* two-atom system of uncharged Fe and Se in free space, lowest-energy spin-unrestricted solution found: scalar-relativistic r2SCAN 2M_S at R = 1.2 Å 4, 2M_S at R = 1.3 Å 4, 2M_S at R = 1.4 Å 4, 2M_S at R = 1.5 Å 4, 2M_S at R = 1.6 Å 4, 2M_S at R = 1.8 Å 4
* the gas-phase dissociative electron attachment e⁻ + MoCp2(OH) → MoCp2 + OH⁻: r2SCAN-D4//ωB97X-D3(BJ) (remark: not checked against measurements) 0 K thermochemical threshold energy 1.57 eV
* a-In–Ga–Zn–O with cation ratio In:Ga:Zn = 1:1:2, In atom (bonded to 5 O; 2.94 Å from the defect) at an O vacancy (charge 0; the missing O was bonded to 1 Ga and 3 Zn; nearest metals Ga at 1.4 Å, Zn at 1.7 Å, Zn at 2.0 Å, Zn at 2.2 Å and In at 2.9 Å): r2SCAN (remark: such values missed their lab check, which had only other elements; a learned potential made the glass) ¹¹⁵In C_Q 281 MHz, quadrupolar asymmetry parameter η_Q 0.29
* a-In–Ga–Zn–O with cation ratio In:Ga:Zn = 2:3:1, Ga atom (neighbours O at 1.83, 1.85, 1.86 and 1.90 Å; nearest metal Ga at 2.97 Å), melt-quench model no. 1, without defects: LAK ΔSCF on r2SCAN geometries (remark: not checked against measurements; a learned potential made the glass) Ga 2p core-level binding energy shift relative to the Ga average in the defect-free film 0.28 eV
* AsH3 on Mo(110) bearing a (2×1) half layer of O at threefold sites, coverage 0.89 per nm², reacted: split into AsH (on Mo) and 2 × H (on Mo), 2 As-H bonds opened: vdW-DF2 (remark: not checked against measurements; other products may be lower) adsorption energy with surface reaction, referenced to the gas-phase molecule (exothermic negative) -0.97 eV
* intermediate in the aqueous cleavage of the Zn-O bond of Zn(OH)(H2O)2-OZn(OH)(H2O)2 (a cluster model of an oxide of In, Ga, Zn or Sn, such as IGZO or ITO) by acetic acid, 3 further explicit waters, etchant at 1 mol/L, a path on which the metal first binds the new group; at this point: with the bond whole and a new group other than water on the metal: B3LYP-D4/C-PCM Zn(central)–O(leaving) bond length 1.961 Å
* clean NiSi(010) (Pnma setting, b the shortest axis), surface Si atom (bonded to 4 Ni and Si, and to O of the adsorbate; level with the adsorbate-free surface's top heavy atom) beside intact adsorbed EtOH, areal coverage of 0.89 per square nanometer: r2SCAN on r2SCAN+rVV10 geometries (remark: the thin slab distorts; the surface is metastable, as it has a lower form) atoms-in-molecules (AIM) charge on Si in the ground state 0.77 e, QTAIM charge of Si in the presence of the core hole, including the hole's charge 0.06 e
* SrTiO3 (perovskite, 4 f.u. cell, 1 Hf in place of Ti), film orientation: (001), biaxial strain: -1%, SG: P4, axes: pseudocubic, a ≤ b: r2SCAN+rVV10 (remark: not checked against measurements; functionals give different space groups; for one orientation of the dopants; the cell is polar, so this may be a frozen ferroelectric's response; omits the quantum motion that keeps real SrTiO3 non-polar; includes local shifts around the defects) ionic polarization P_ion (nominal charges) 9.6 μC cm⁻²